First-principles data

Task: estimate the rev-vdW-DF2//r2SCAN+rVV10 result for phenylphosphonic acid adsorbed on clean (0001) facet of Ru (cell footprint 1.01 nm²) (remark: this method missed its lab check on desorption).
Answer: adsorption energy of the intact molecule, negative when bound -3.30 eV

Q: What does optB88-vdW//r2SCAN+rVV10 give for bis(ethylcyclopentadienyl)ruthenium adsorbed on a full inhibitor layer of tris(dimethylamino)(methyl)silane (bound by SiMe(NMe2)3 + H* → SiC5H15N2* + C2H7N; 0.7 per nm²) on methylated amorphous SiO2 (a model of SiOCH), with 2.8 Si-CH3 and 1.4 OH per nm² (1.45 nm² cell) (remark: not checked against measurements; one patch of a glass that a learned potential made; the slab may have a lower form)?
A: The adsorption energy of the intact molecule, negative when bound is -0.92 eV.

Task: estimate the r2SCAN+rVV10 result for trichloro(cyclopentadienyl)hafnium adsorbed on a full inhibitor layer of aniline (bound by aniline → C6H6N* + ½ H2; 2.0 per nm²) on clean (110) facet of W (cell footprint 1.48 nm²) (remark: not checked against measurements; the adsorbed precursor has a lower state, perhaps behind a barrier).
Answer: adsorption energy of the intact molecule, negative when bound -1.10 eV

Q: What does rev-vdW-DF2//r2SCAN+rVV10 give for tricarbonyl(trimethylenemethane)ruthenium adsorbed on a full inhibitor layer of trimethoxy(propyl)silane (bound by Si(nPr)(OMe)3 → SiC5H13O2* + CH3O*; 1.7 per nm²), less one molecule per cell, on clean (100)-oriented TiN surface (cell footprint 1.78 nm²) (remark: not checked against measurements)?
A: The adsorption energy of the intact molecule, negative when bound is -1.16 eV.

Q: What does r2SCAN+rVV10 give for tris(acetylacetonato)ruthenium adsorbed on β-Si3N4(0001) with 6.0 OH/nm² and 6.0 NH/nm² (cell footprint 1.50 nm²) (remark: not checked against measurements; a lower, reacted state exists; the slab has a lower form)?
A: The adsorption energy of the intact molecule, negative when bound is -0.98 eV.